Simulation summary

## beta-Ga2O3 in C2/m, interstitial Li, charge +1
DFT-HSE06 results
distance from Li to Ga (the nearest Ga): 2.30 Å
stretching force constant between Li and Ga (the nearest Ga): 4.7 eV/Å²
distance from Li to Ga (the 2nd nearest Ga): 2.38 Å
stretching force constant between Li and Ga (the 2nd nearest Ga): 4.0 eV/Å²